tetragonal Sr-Zn-Ga-Al compound Sr2ZnGa3Al4 (P-4m2)
functional: DFT (r2SCAN)
imaginary part of the interband dielectric function at 3 eV: 23
imaginary part of the interband dielectric function at 5 eV: 4.6

GdMnB4 (Pbam)
functional: DFT (r2SCAN)
elastic constant C11: 490 GPa
elastic constant C12: 53.9 GPa
elastic constant C13: 75.3 GPa
elastic constant C22: 482 GPa
elastic constant C23: 79.3 GPa
elastic constant C33: 342 GPa

Na5B2P3O13 (P21)
functional: r2SCAN shifted to the HSE06 gap
refractive index at 589 nm for light polarized at 3° to a: 1.53
refractive index nb at 589 nm: 1.54
index of refraction at 589 nm almost perpendicular to the ab-plane: 1.54

monoclinic MoSCl3 (C2/c)
functional: r2SCAN+U+rVV10
mean Mo Bader volume: 12.5 Å^3
mean S Bader volume: 22.8 Å^3
mean Cl Bader volume: 28.2 Å^3